crystal  system  functional  remark  ²H quadrupolar coupling constant (C_Q) [MHz]  electric field gradient asymmetry parameter
amorphous In-Ga mixed oxide with a molar In-to-Ga ratio of 3:1  H atom (neighbours In at 1.90 Å (which has 5 O), In at 2.38 Å (5 O); nearest O at 2.44 and 2.46 Å; H at 1.48 Å) at two interstitial H from a split H2 (charge 0; as one H on metal and a hydroxyl; the metals nearest to either H are In at 1.9 Å, In at 2.4 Å, Ga at 2.4 Å, In at 2.5 Å and In at 2.9 Å)  HSE06 on r2SCAN geometries  such values missed their lab check, which had only other elements; a learned potential made the glass  0.035  0.52